Computed values

Crystal; Symmetry; Case; Functional; Remark; Result
4H-SiC; P63mc; Be on Si's site, 4H polytype, hexagonal (h) Si site, charge -2, no free-carrier scattering, 1e20 defects/cm³, averaged over directions; HSE06 (partly with r²SCAN force constants) + T-matrix and Boltzmann transport; "the same calculation in r2SCAN missed its lab check on dopants that give free carriers; the change in the bonds probably reaches beyond the atoms calculated"; lattice thermal conductivity at 300 K with defect scattering from the mass difference only 397 W/(m K)
amorphous 1:1:2 indium-gallium-zinc oxide; -; "O atom (bonded to 1 In, 1 Ga and 2 Zn; 3.55 Å from the defect) at interstitial H (charge +1; as a hydroxyl; nearest metals Ga at 2.3 Å, Zn at 2.4 Å, Ga at 2.7 Å, Zn at 2.9 Å and Ga at 3.6 Å)"; HSE06 on r²SCAN geometries; "such values missed their lab check; a learned potential made the glass"; ¹⁷O quadrupolar coupling constant C_Q -2.54 MHz
interstitially incorporated Al in amorphous Ru37Ta37N26; -; seeded in the largest open-volume sites and relaxed, site-averaged; DFT (r2SCAN); a learned potential made the glass; "Bader partial charge of aluminum at rest, not at the saddle point 2.42 e; Bader volume of Al at rest 3.9 Å^3; m_Al at the local minimum 0.0 Bohr magnetons; distance from Al to its nearest neighbor at rest 1.96 Å"
polar tetragonal (P4mm) PbTiO3(001) slab between the (001) faces of two short-circuited vanadium electrodes; -; 16 cation planes thick, ending in TiO2 below and PbO above, bcc V strained to fit the film, abrupt single-domain model, polarized toward the top interface; HSE06 band edges on the r²SCAN+rVV10 line-up; "this method missed its lab check; the electrode is strained by up to 7.9%; carriers spilled into the film in r2SCAN+rVV10, so barriers and fields reflect a pinned band edge, not the interface"; "electron barrier height for polarization directed away from the interface 0.41 eV; electron barrier Φe at the interface with positive bound polarization charge 0.52 eV; hole barrier height for polarization directed away from the interface 2.55 eV; hole injection barrier at the electrode to which the polarization points 2.44 eV"
amorphous InGaZnO4 quenched at 3 K/ps; -; "O atom (bonded to 2 Ga and 1 Zn; to 3 Ga and 1 Zn without the defect; 3.09 Å from the defect) at an O vacancy holding two H (charge +2; as one H on metal and a hydroxyl; the missing O was bonded to 2 In and 1 Ga; nearest metals Ga at 1.9 Å, In at 2.0 Å, In at 2.3 Å, Ga at 3.3 Å and Zn at 3.6 Å)"; DFT (r2SCAN); "such values missed their lab check; a learned potential made the glass"; "¹⁷O quadrupolar coupling constant C_Q 3.69 MHz; quadrupole asymmetry parameter η 0.85"
polar o-phase HfO2 with Zr replacing 25% of the cations plane by plane, in adjacent cation planes normal to its a axis; -; tetragonal-phase-mediated homogeneous ferroelectric switching, Hf24Zr8O64 supercell, zero external stress; r²SCAN+rVV10; -; "mean anion–cation relative displacement 0.574 Å; effective anion charge averaged over the switching path -1.95 e"
gaseous BMe3(PH3); -; name: trimethyl(phosphine)boron; PBE0-D3(BJ)//ωB97X-D3(BJ); not checked against measurements; "vertical ionization energy 9.61 eV; adiabatic ionization potential 8.57 eV"
third transition state in the aqueous cleavage of the Si-N bond of Si(NH2)3-NH2 (a cluster model of silicon nitride) by F⁻; -; "3 further explicit waters, etchant at 1 mol/L, associative path; at this point: Si-N breaks"; B3LYP-D4/C-PCM; -; "Si–N distance to the leaving group 2.604 Å; imag. freq. (abs. value) 81 cm-1"
amorphous Ga2O3; -; "O atom (neighbours Ga at 1.84 Å (which has 4 O), Ga at 1.87 Å (4 O), Ga at 2.08 Å (5 O); 3.33 Å from the defect) at an O vacancy (charge +2; the missing O was bonded to 3 Ga; nearest metals Ga at 2.2 Å, Ga at 2.3 Å, Ga at 2.7 Å, Ga at 3.3 Å and Ga at 3.8 Å), broadening = 1 eV, energy calibrated to expt. ZnO peak"; LAK with a full core hole on r²SCAN geometries; "such values missed their lab check; a learned potential made the glass"; "O K-edge absorption onset at a cross section of 0.25 Mb 532.45 eV; O K-edge XAS centroid (528–548 eV) 538.66 eV; O K-edge XAS peak position (1st of 2 peaks) 534.4 eV; O K-edge absorption peak energy (2nd of 2 peaks) 540.7 eV"
wurtzite AlN with In on 16.7% of the cation sites, with the dopants filling adjacent basal planes in turn; -; stress-free, Al40In8N48 cell; DFT (LDA); the same calculation in r2SCAN+rVV10 missed its lab check; "high-frequency relative permittivity ε∞ perpendicular to c 4.88; high-frequency relative permittivity ε∞ along c 5.15"
gaseous WF3Cl3; -; name: trichlorotrifluorotungsten; binary-encounter-Bethe (BEB) theory on Hartree-Fock orbitals with an ωB97M-V threshold; "not checked against measurements; Hartree-Fock's electronic state may differ from DFT's"; "total ionization cross section at an incident electron energy of 100 eV 14.1 Å²; total ionization cross section at an incident electron energy of 200 eV 11.9 Å²; total ionization cross section at an incident electron energy of 500 eV 7.39 Å²; total ionization cross section at an incident electron energy of 1000 eV 4.59 Å²"
an extra Cu atom in amorphous Ta75Si25; -; relaxed from the largest voids, mean over sites; DFT (r2SCAN); "this method missed its lab check; a learned potential made the glass; some hops don't start from their lowest state; single hops understate the barrier to diffusion"; "migration barrier of the lowest-energy single hop, relative to its starting site 0.97 eV; saddle-point solution energy of the lowest-barrier hop vs. bulk Cu 1.73 eV"